Simulation summary

crystal & symmetry & system & functional & remark & result & expt. \\
\hline
BeCdSn$_2$As$_4$ & I$\bar{4}$ & - & DFT (r2SCAN) & - & calculated density 5.430 g cm⁻³; mean nearest-neighbour distance 2.421 Å; unit cell dimension a 5.846 Å; c lattice constant 11.79 Å; average Sn-site bond length (4 nearest neighbors) 2.630 Å & - \\
KIrSe$_2$ & P$\bar{3}$m1 & - & DFT (r2SCAN) & - & calculated density 6.954 g cm⁻³; mean nearest-neighbour distance 2.719 Å; unit cell dimension a 3.862 Å; c lattice constant 7.198 Å; average K-site bond length (8 nearest neighbors) 3.352 Å & - \\
MgGa$_2$Si$_2$ & I4/mmm & - & DFT (r2SCAN) & - & calculated density 3.937 g cm⁻³; mean nearest-neighbour distance 2.621 Å; unit cell dimension a 4.262 Å; c lattice constant 10.21 Å; average Si-site bond length (8 nearest neighbors) 2.768 Å & - \\
Cd6SeTe3S2 & C2 & - & DFT (PBEsol) & - & calculated density 6.934 g cm⁻³; mean nearest-neighbour distance 2.715 Å; unit cell dimension a 7.027 Å; unit-cell edge length b 12.41 Å; c lattice constant 7.045 Å; β angle of the conventional unit cell 110.6 deg & - \\
Sn2SiGe5 & Cm & - & DFT (r2SCAN) & - & calculated density 5.162 g cm⁻³; mean nearest-neighbour distance 2.499 Å; unit cell dimension a 15.40 Å; unit-cell edge length b 4.134 Å; c lattice constant 7.170 Å; β angle of the conventional unit cell 117.7 deg & - \\
Mo3In & Pm-3n & - & DFT (r2SCAN) & - & calculated density 10.10 g cm⁻³; mean nearest-neighbour distance 2.624 Å; unit cell dimension a 5.097 Å; average In-site bond length (12 nearest neighbors) 2.849 Å & - \\
CIn$_4$Cl$_6$O & R3m & - & r2SCAN+D3(BJ) & - & calculated density 3.210 g cm⁻³; mean nearest-neighbour distance 2.179 Å; unit cell dimension a 13.18 Å; c lattice constant 7.226 Å; mean first-shell distance at the In site 2.502 Å & - \\
C (carbon) & Fd$\bar{3}$m & -3% biaxial strain in the (110) plane & DFT (r2SCAN) & - & calculated density 3.741 g cm⁻³; mean nearest-neighbour distance 1.498 Å; minimum first-shell distance around C 1.498 Å; maximum first-shell C–neighbour separation r$_{max}$ 1.529 Å; relative change in the (110) interplanar spacing 0.457 % & unstrained C (cubic, Fd-3m): density = 3.51 g/cm³ \\
In2Cu & C2/c & - & DFT (r2SCAN) & - & calculated density 8.001 g cm⁻³; mean nearest-neighbour distance 2.822 Å; unit cell dimension a 4.686 Å; unit-cell edge length b 9.919 Å; c lattice constant 5.731 Å; β angle of the conventional unit cell 114.0 deg & - \\
NbTiC & P4/nmm & - & DFT (r2SCAN) & - & calculated density 6.225 g cm⁻³; mean nearest-neighbour distance 2.137 Å; unit cell dimension a 3.155 Å; c lattice constant 8.191 Å; mean first-shell distance at the Ti site 2.115 Å & - \\
Na$_2$YSbS$_4$ & P2/m & - & DFT (r2SCAN) & - & calculated density 3.510 g cm⁻³; mean nearest-neighbour distance 2.792 Å; unit cell dimension a 6.920 Å; unit-cell edge length b 3.968 Å; c lattice constant 7.013 Å; β angle of the conventional unit cell 109.0 deg & - \\
Cs2Y2MgCdSe6 & Amm2 & - & DFT (r2SCAN) & - & calculated density 4.563 g cm⁻³; mean nearest-neighbour distance 2.813 Å; unit cell dimension a 11.17 Å; unit-cell edge length b 4.266 Å; c lattice constant 16.09 Å; average Cd-site bond length (4 nearest neighbors) 2.640 Å & - \\
ordered Ba$_{0.5}$Sr$_{0.5}$O$_2$ & Pmmn & 2 + 2 superlattice & DFT (r2SCAN) & - & calculated density 4.759 g cm⁻³; mean nearest-neighbour distance 1.863 Å; unit cell dimension a 4.393 Å; unit-cell edge length b 4.525 Å; c lattice constant 10.14 Å; average nearest-neighbor distance around Sr (CN = 8) 2.609 Å & - \\
ordered Ta$_{0.5}$Nb$_{2.5}$In & I4/mmm & - & DFT (r2SCAN) & - & calculated density 9.647 g cm⁻³; mean nearest-neighbour distance 2.873 Å; unit cell dimension a 4.855 Å; c lattice constant 12.78 Å; average Ta-site bond length (8 nearest neighbors) 2.838 Å & - \\
Ti$_4$Al$_3$ & I4/mmm & - & DFT (r2SCAN) & - & calculated density 3.932 g cm⁻³; mean nearest-neighbour distance 2.808 Å; unit cell dimension a 2.808 Å; c lattice constant 29.18 Å; average Ti-site bond length (9 nearest neighbors) 2.847 Å & - \\
Sr$_3$InO & Pm$\bar{3}$m & - & DFT (r2SCAN) & - & calculated density 4.642 g cm⁻³; mean nearest-neighbour distance 2.817 Å; unit cell dimension a 5.203 Å; average Sr-site bond length (2 nearest neighbors) 2.601 Å & - \\
ZrW$_2$Si$_2$ & P4/mbm & - & DFT (r2SCAN) & - & calculated density 10.94 g cm⁻³; mean nearest-neighbour distance 2.599 Å; unit cell dimension a 6.937 Å; c lattice constant 3.248 Å; average W-site bond length (6 nearest neighbors) 2.597 Å & - \\
MnGa$_2$O$_4$ (manganese gallate) & P$\bar{3}$m1 & - & rVV10 & not the ground state & calculated density 5.125 g cm⁻³; mean nearest-neighbour distance 1.927 Å; unit cell dimension a 3.219 Å; c lattice constant 9.329 Å; average Mn-site bond length (6 nearest neighbors) 2.156 Å & - \\
GaB2NSb2 & P3m1 & - & DFT (r2SCAN) & - & calculated density 5.921 g cm⁻³; mean nearest-neighbour distance 1.992 Å; unit cell dimension a 3.579 Å; c lattice constant 8.821 Å; mean first-shell distance at the Sb site 2.245 Å & - \\
RuRh$_2$Zn & P4/mmm & - & DFT (r2SCAN) & - & calculated density 11.44 g cm⁻³; mean nearest-neighbour distance 2.649 Å; unit cell dimension a 2.727 Å; c lattice constant 7.267 Å; average Zn-site bond length (12 nearest neighbors) 2.675 Å & - \\
SnZnS$_2$ & P3m1 & - & DFT (r2SCAN) & - & calculated density 4.434 g cm⁻³; mean nearest-neighbour distance 2.443 Å; unit cell dimension a 3.877 Å; c lattice constant 7.141 Å; average Zn-site bond length (10 nearest neighbors) 3.271 Å & - \\
SrH$_2$GeO$_2$BrCl & Cm & - & DFT (r2SCAN) & - & calculated density 3.771 g cm⁻³; mean nearest-neighbour distance 1.712 Å; unit cell dimension a 11.35 Å; unit-cell edge length b 3.836 Å; c lattice constant 7.225 Å; β angle of the conventional unit cell 119.9 deg & - \\
KMgBN2 & I-4m2 & - & DFT (PBEsol) & - & calculated density 1.859 g cm⁻³; mean nearest-neighbour distance 1.779 Å; unit cell dimension a 4.500 Å; c lattice constant 9.019 Å; average K-site bond length (4 nearest neighbors) 2.426 Å & - \\
K$_2$NaH$_2$F & Cmcm & - & DFT (r2SCAN) & - & calculated density 1.842 g cm⁻³; mean nearest-neighbour distance 2.506 Å; unit cell dimension a 5.304 Å; unit-cell edge length b 15.62 Å; c lattice constant 5.319 Å; average nearest-neighbor distance around K (CN = 6) 2.682 Å & - \\